{"formula": "an O vacancy near the interface of amorphous SiO2 on β-Ga2O3(-201)", "case": "6.1 Å into the β-Ga2O3 from interface 1, at a site bonded to 4 Ga", "xc": "r2SCAN meta-GGA", "remark": "one site in one model; shallow levels aren't counted", "favored defect charge state with the Fermi level at EV of β-Ga₂O₃ [e]": 2, "stable defect charge with Fermi energy at the conduction band bottom of β-Ga₂O₃ [e]": 0.00}
{"formula": "an O vacancy near the interface of amorphous Al2O3 on β-Ga2O3(-201)", "case": "3.3 Å into the β-Ga2O3 from interface 1", "xc": "TASK", "remark": "one site in one model; shallow levels aren't counted", "favored defect charge state with the Fermi level at EV of β-Ga₂O₃ [e]": 2, "stable defect charge with Fermi energy at the conduction band bottom of β-Ga₂O₃ [e]": 0.00}